Tl7AgTi8W8O40F8 in Cm by HSEsol -> formation energy -2.4 eV per atom
tetragonal Sn₂Ni₂Ba in #129 by DFT (r2SCAN) -> formation energy -0.4 eV per atom
tetragonal Ni₄La₂GeSb₃ in #115 by DFT (r2SCAN) -> formation energy -0.7 eV per atom
cubic SnPb₃₁Se₃₂ in #221 by r2SCAN+rVV10 -> formation energy -0.7 eV per atom
Ti3AlN in Cmcm by DFT (r2SCAN) -> formation energy -1.1 eV per atom
PbNi7C32O32 in P1 by r2SCAN+rVV10 -> formation energy -0.6 eV per atom
orthorhombic niobium subnitride (Nb₂N) in #62 by DFT (r2SCAN) -> formation energy -1.0 eV per atom; vs observed: Nb2N (phase not stated): formation enthalpy = -59.9 kcal/mol, or -0.866 eV/atom (298 K)
orthorhombic Fe₅Mn₂₄ in #42 by DFT (r2SCAN) -> formation energy 0.1 eV per atom
tetragonal TaS₄ in #124 by DFT (r2SCAN) -> formation energy -0.6 eV per atom
trigonal Sn₂Rh₃Sc in #164 by DFT (r2SCAN) -> formation energy -0.7 eV per atom
InSeS in P21/c by rev-vdW-DF2 -> formation energy -0.4 eV per atom
orthorhombic V₅Si in #65 by DFT (r2SCAN) -> formation energy -0.3 eV per atom